Simulation summary

PBEsol on HSE06 geometries run on AlN (aluminium nitride), complex formed by O on the N site and O on the N site (O_N–O_N), charge -1, spin 1/2, about C1 symmetry, nucleus: O with 3 Al at 1.79 to 1.85 Å, part of the defect, 3.8 Å from the atom with the most spin (remark: this charge is never the stable one; rough, as it's sensitive to the k-mesh) finished: isotropic ¹⁷O hyperfine coupling a = -13.6 MHz, axial ¹⁷O hyperfine coupling b (A∥ = a + 2b) = -0.14 MHz
HSE06 on r²SCAN geometries run on amorphous phase of InGaZnO4 (270 K/ps quench), O atom (bonded to 2 In and 1 Zn; 3.93 Å from the defect) at interstitial H (charge +1; as a hydroxyl; nearest metals Zn at 2.3 Å, Zn at 2.6 Å, In at 2.7 Å, Ga at 2.7 Å and Zn at 2.7 Å) (remark: such values missed their lab check; a learned potential made the glass) finished: quadrupole coupling C_Q of ¹⁷O = 2.66 MHz
RPBE//rev-vdW-DF2 run on AlH3(N(CH3)3) adsorbed on Al-terminated RuAl(100) precovered with 5.6 Cl per nm², slab cell with a surface area of 1.07 nm² (remark: the same calculation in rev-vdW-DF2 missed its lab check on clean surfaces; the search may have missed a lower arrangement of the layer) finished: adsorption energy (negative if bound) = -2.02 eV, change in adsorption energy from the clean surface (positive if weaker) = -0.75 eV
B3LYP-D4/C-PCM run on Si-H bond of Si(SiH3)2(OH)-H, a cluster model of Si, cleaved in water by OH⁻ with N(CH3)4⁺, with 3 extra water molecules treated explicitly, 1 mol L⁻¹ preassembled etchant, via an associative pathway (remark: this method missed its lab check; rough, as its top isn't a saddle) finished: Gibbs energy rise at 25 °C (between the two points that set ωB97M-V's barrier) = 71.6 kJ/mol
HISS run on monoclinic hafnium(IV) oxide, complex formed by a H interstitial and an O vacancy (H_i–V_O), O site with 3 Hf ligands, mean bond length 2.08 Å, net spin moment 1 μB when the charge is 0 and 0 μB when it is -1, metastable geometry at charge -1 (remark: one charge is never the lowest (negative U); the host also self-traps holes; such values missed their lab check) finished: vertical emission energy if radiative (hole capture at charge -1) = 4.12 eV
PBEsol on HSE06 geometries run on SiO2 on a 4H-SiC(11-20) substrate, Si on C's site (charge +4; 2.4 Å into the 4H-SiC from the interface; nearest its centre are Si at 0.0 Å, C at 1.9 Å and C at 1.9 Å) in a stack (remark: atoms' shifts narrowly missed their lab check; one small model of the interface; includes a wider rearrangement of the stack; atoms move off their sites) finished: initial-state Si 2p binding-energy shift caused by the defect (one atom 3.2 Å from the defect's centre, the lower in value of 2 sorts there) = 1.59 eV, initial-state Si 2p binding-energy shift caused by the defect (one atom 3.2 Å from the defect's centre, the higher in value of 2 sorts there) = 1.93 eV, initial-state O 1s binding-energy shift caused by the defect (one atom 3.4 Å from the defect's centre) = 3.47 eV
HISS + transition-state theory with r²SCAN prefactors run on interstitial H in amorphous In-Hf oxide (In:Hf = 5:1), 155-atom sample no. 5 (remark: a learned potential made the glass; the activation energy is too high, to judge by measurements on In-Ga-Zn oxides) finished: activation energy of the defect's diffusivity (charge +1, 100 to 400 °C) = 1.20 eV, log10 of the diffusivity's Arrhenius prefactor in cm²/s (charge +1, 100 to 400 °C) = -1.0
r²SCAN+rVV10 run on slab of Si0.5Ge0.5(100)-(2×1) with each dimer atom's dangling bond saturated by one H and a further 6.5 O atoms adsorbed per nm², removal of one surface atom as GeO(g), 1.23 nm² slab cell (remark: not checked against measurements; a rebuilt layer, which a real surface needn't reach; an upper bound; one random arrangement of the alloy) finished: removal energy (at the easiest site found, with any ligands taken from the surface) = 5.39 eV
DD-r²SCAN run on β-Si3N4 (space group P63/m), Al on Si's site next to Si on N's site, on the N site with 3 Si neighbours at a mean 1.73 Å, net spin 1 μB at charge +3 and 0 μB at charge +2, in a metastable form at charge +3 (remark: it has rearranged away from the named sites; one charge is never the lowest (negative U)) finished: mass-weighted displacement ΔQ between the charge states (+3/+2) = 1.42 amu^½ Å, largest displacement of an atom between the charge states (+3/+2) = 0.13 Å
r²SCAN run on A-type lanthanum sesquioxide, complex formed by a H interstitial and a H interstitial (H_i–H_i), charge 0, C2h symmetry, local vibrational mode: the highest of 4, mainly a stretch of H-H finished: share of the mode's kinetic energy (on one of the defect's two H) = 0.50, share of the mode's kinetic energy (on the other of the defect's two H) = 0.50, angle of the motion from the c axis (for the other of the defect's two H) = 76 degrees
r²SCAN-D4/SMD//B3LYP-D4 run on formation of CH3COOH and SiF3(OCH2SiH3) from CH3C(O)OOH and SiF3(CH2SiH3) in aqueous solution, 1 M undissociated species in pure water, implicit solvent only (remark: checked against only a few measurements) finished: Gibbs energy of reaction at 25 °C = -280.8 kJ/mol
HSE06 run on dangling bond of Si3≡Si• type near the Si(001)/HfSiO4 interface, 0.6 Å into the Si from interface 1, the upper (001) face of Si against HfSiO4, total charge +1, reaction: Si-H + H in a bond of the channel → bare Si + H2 (remark: one path at one site in one model; the H2 is bound to the site; this method missed its lab check) finished: energy of the transition state relative to the neutral dangling bond alone, H2 in the gas and a hole at the valence edge of Si = 0.34 eV, energy of the final state relative to the neutral dangling bond alone, H2 in the gas and a hole at the valence edge of Si = -0.16 eV
B3LYP-D4/C-PCM run on second intermediate in the aqueous cleavage of the Si-Si bond of Si(OH)3-Si(SiH3)(GeH3)2 (a cluster model of SiGe) by HF, 3 further explicit waters, etchant at 1 mol/L, associative path; at this point: with the bond broken and a new group on the center finished: Si-Si distance (bond to the leaving group) = 4.309 Å, Si-F distance (new bond) = 1.606 Å, angle between the new bond and the bond to the leaving group = 125 degrees
ωB97X-D3(BJ) run on gas-phase abstraction Ru(MeCp)2 + OH → Ru(cyclo[C(CH2)CHCHCHCH])(MeCp) + H2O finished: activation entropy at 298 K and 1 bar (from separated reactants, doublet path) = -139.2 J/(mol K), zero-point contribution to the activation enthalpy (from separated reactants, doublet path) = -3.1 kJ/mol
r²SCAN+rVV10 run on GaN(10-10), with one NH2 on each top Ga and one H on each top N, band of the rock of NH2 bonded to Ga and Hf (one mode per cell) at the reacting site after the step N-H* + HfCl4 → N-HfCl3* + HCl, 1.0 nm² cell (remark: the product may have lower forms) finished: share of the named motion in the band = 67 %
r²SCAN run on 4H-carborundum, complex formed by O on the C site and N on the C site (O_C–N_C), hh configuration (hexagonal C site + hexagonal C site), total magnetic moment 1 μB for q = +2 and 0 μB for q = +1, metastable configuration for q = +1 (remark: the pair isn't bound at some charges; this method missed its lab check) finished: transition level above valence band (+2/+1) = 1.45 eV, transition level below conduction band (+2/+1) = 1.15 eV
r²SCAN+rVV10 on rescaled rev-vdW-DF2 geometries run on one Pd atom filling a single Si vacancy in the top atomic layer of the Si-terminated (110) facet of Mo3Si (remark: the same calculation in rev-vdW-DF2 missed its lab check on pure metals) finished: substitution energy (Pd taken from solid Pd, Si returned to solid Si) = 1.57 eV, segregation energy (from the like site 3.2 Å deep, negative if this site is favored) = 0.07 eV
r²SCAN+rVV10 run on Cr adatom on free-standing 1H-phase MoS2 monolayer under 4% biaxial tension with a top-face and a bottom-face S vacancy placed as close as possible, adsorption site, 79-atom periodic sheet finished: highest filled level relative to the vacuum (on the atom's side) = -5.58 eV, lowest empty level relative to the vacuum (on the atom's side) = -4.94 eV
ωB97M-V/SMD//B3LYP-D4 run on reaction of HF with Al(OH)F(H2O)–OAl(OH)2(H2O) (model compound for Al2O3) that cleaves the Al–O linkage in aqueous solution, explicit solvation by 3 further H2O, 1 mol dm⁻³ etchant, mechanism in which the metal first coordinates the new ligand (remark: this method missed its lab check; the metal has fewer neighbors than in many solids, so may react far more easily than its film; the metal may hold too few waters; ωB97M-V's barriers on metals are below measured ones; forms with a further bridge, which can be much lower, were left out) finished: gas-phase electronic part of the Gibbs energy barrier at 25 °C = 37.5 kJ/mol, continuum solvation part of the Gibbs energy barrier at 25 °C = 9.4 kJ/mol, zero-point part of the Gibbs energy barrier at 25 °C = -0.4 kJ/mol, thermal enthalpy part of the Gibbs energy barrier at 25 °C = -3.2 kJ/mol, entropic (-TΔS) part of the Gibbs energy barrier at 25 °C = 6.5 kJ/mol
r²SCAN run on one sulfur atom introduced into the amorphous Ti35Si22N43 structure, averaged over cells, most stable site half occupied in equilibrium with ideal triplet S2 gas (remark: not checked against measurements; a site's energy may be too low, if the glass itself settled; a most stable site has a host atom moved to another place, and a lower one may have been missed; the glass itself settled at a site, which makes this unsure; a learned potential made the glass) finished: log10 of the gas pressure in bar (25 °C) = -63.8, log10 of the gas pressure in bar (100 °C) = -49.0, log10 of the gas pressure in bar (400 °C) = -23.0
HSE06 on r²SCAN geometries run on amorphous InGaO_x (In/Ga = 1/2), Ga atom (bonded to 5 O at 1.87 to 2.06 Å), defect-free, melt-quenched sample 5 (remark: such values missed their lab check; a learned potential made the glass) finished: quadrupole coupling C_Q of ⁷¹Ga = -11.2 MHz
ωB97M-V//r²SCAN+rVV10 with a CCSD(T) cluster correction run on OH-covered amorphous SiO2 (4.1 nm⁻²), etch step (*O)3Si(OH) + HF(g) → (*O)2SiF(OH) + *OH (HF breaking the Si-O back bond, with a neighbouring group of the surface as the proton's relay), Si site, starting Si-O bonds (Å): 1.60, 1.63, 1.64, 1.64, cell 1.45 nm² (remark: r2SCAN+rVV10 missed its lab check on barriers; a higher saddle may lie on the way; a lower path may exist; one patch of a glass that a learned potential made; one site of one small amorphous model; the saddle covers only a later part of the step; the saddle covers only part of the step; the surface is metastable, as it has a lower form) finished: reverse barrier = 1.86 eV
rev-vdW-DF2 run on bilayer of GaSe-type In2SeTe (Se-In-In-Te from the bottom) on GaSe-type In2SeTe (Te-In-In-Se from the bottom) sliding from AbbA BaaB to AbbA CbbC stacking, stacking listed bottom to top, anions in uppercase (remark: not checked against measurements) finished: lattice constant (fixed at the lone layer's) = 4.183 Å
rev-vdW-DF2 run on elementary step CuO(cod)(ads) → CuO(ads) + cod(ads) on Cu(111), cod: 1,5-cyclooctadiene (remark: this method puts whole depositions too far uphill) finished: reaction energy (each species adsorbed separately) = 1.11 eV
r²SCAN+rVV10 run on amorphous-phase HfSiO4, reaction Hf-O + CH3OH → Hf-OCH3 + H-O of one molecule with one Hf-O bond, for one 1.87 Å Hf–O bond selected for low product energy, attacked Hf coordinated by 6 O, leaving O by 2 Hf, Hf–O–Hf angle 149° (remark: a learned potential made the glass; the attacked bond doesn't fully break) finished: calculated gap of the cell at Γ (at the transition state) = 4.63 eV, calculated gap of the cell at Γ (in the product) = 4.71 eV
r²SCAN+rVV10 on rev-vdW-DF2 geometries run on pristine Nb(110), ordered monolayer of the carboxylic acid C11H5F17O2 (R-COOH → RCOO* + ½ H2, R = 1H,1H,2H,2H-perfluorodecyl), 3.72 × 10¹⁴ molecules/cm², 2 per cell (remark: not checked against measurements) finished: work function of the uncoated surface = 4.66 eV
HSE06 on r²SCAN geometries run on amorphous oxide with a metal composition of In:Ga:Zn = 5:1:3, H atom (of a hydroxyl; nearest O at 1.008 and 1.62 Å; its O has In at 2.11 Å (which has 6 O), Zn at 2.13 Å (5 O)) at interstitial H (charge +1; as a hydroxyl; nearest metals In at 2.5 Å, In at 2.6 Å, Zn at 2.6 Å, In at 2.7 Å and Zn at 2.7 Å) (remark: such values missed their lab check, which had only other elements; a learned potential made the glass) finished: quadrupole coupling C_Q of ²H = 0.174 MHz, field-gradient asymmetry η = 0.01
HSE06 at r²SCAN's lattice run on ordered Hf0.5Zr0.5O2 (space group Pc), complex formed by La on the Zr site and C on the O site (La_Zr–C_O), polar orthorhombic phase, Hf and Zr in alternate (001) planes, charge 0, at a 3-fold site of O, C1 symmetry, local vibrational mode: the only one, mainly a stretch of O-C (remark: its lab check passed, but had no case like this) finished: harmonic wavenumber = 985 cm-1
HISS run on H interstitial near the amorphous Al2O3/bixbyite In2O3(001) interface, 2.3 Å into the bixbyite In2O3 from interface 1, bonded to 1 O at charge +1, bonded to 2 In at charge -1, Fermi level at the VBM of bixbyite In2O3, against H2 molecules (remark: one site in one model; its depth differs with its charge; not checked against measurements) finished: formation energy (charge -1) = 4.81 eV
r²SCAN run on C at the Σ19 (116)[1-10] symmetric tilt grain boundary in bcc W, one solute atom per 0.62 nm² (remark: only its sign was checked against measurements; the host has moments that may be an artifact) finished: Rice-Wang change in the work of separation per solute atom (negative if embrittling) (solute at its most stable site on either fracture surface) = -0.76 eV, change in the work of separation per area (solute at its most stable site on either fracture surface) = -0.20 J/m²
r²SCAN with HSE06 band edges run on alpha-calcium difluoride, Cl interstitial (Cl_i) (remark: a lower state may be missing; the guest may have taken a host atom's site; an unsure finite-size correction; the carriers may be the host's own; a charge may not be stable; the host's gap may be too narrow) finished: transition level above valence band (+3/+1) = 0.99 eV, transition level below conduction band (+3/+1) = 8.45 eV
DD-r²SCAN run on GaAs (gallium monoarsenide), complex formed by Mg on the Ga site and Ga on the As site (Mg_Ga–Ga_As), most stable configuration of each charge state finished: relaxation volume (charge +3, Fermi level at the valence band top) = 22.6 Å³, relaxation volume (charge +3, Fermi level at the conduction band bottom) = 77.4 Å³, slope of the formation energy with tensile biaxial strain in the (001) plane (charge +3, Fermi level at the valence band top) = -121 meV/%, slope of the formation energy with tensile strain under uniaxial stress along [110] (charge +3, Fermi level at the valence band top, minimum over orientations) = -60 meV/%, slope of the formation energy with tensile strain under uniaxial stress along [110] (charge +3, Fermi level at the valence band top, maximum over orientations) = -59 meV/%